Computed values

a single Ta adatom on Cu(111) under 1.5% of biaxial tension was studied in DFT-PBEsol (remark: the same calculation in r2SCAN+rVV10 missed its lab check on metal adatoms), where its adatom binding energy relative to the free atom (negative = bound) equals -4.619 eV.